Simulation summary

[Mn(CH₂N₅)(OH)(H₂O)₄](aq), distorted octahedral, sextet, ligand bound by 1 ring N; ligand, in any protonation state: 5-aminotetrazolate by B3LYP-D4/C-PCM with no outer waters → bond length from Mn to the ligand's ring N 2.181 Å, bond length from Mn to hydroxide 2.022 Å, shortest bond length from Mn to water 2.262 Å, longest bond length from Mn to water 2.454 Å